DFT results

formula; case; method; remark; energy of the transition state relative to the neutral passivated site alone and an electron at the conduction edge of Si0.75Ge0.25 [eV]
Si DB (back bonds: 2 Ge, 1 O) near the HfO₂/SiO₂/Si₀.₇₅Ge₀.₂₅(001) interface (Si₀.₇₅Ge₀.₂₅ pseudomorphic to Si); 0.4 Å into the Si0.75Ge0.25 from interface 4, the lower (001) face of Si0.75Ge0.25 against SiO2, total charge -1, reaction: Si-H → H in one of that atom's back bonds; r2SCAN meta-GGA; "one path at one site in one model; the same calculation in HSE06 missed its lab check"; 2.28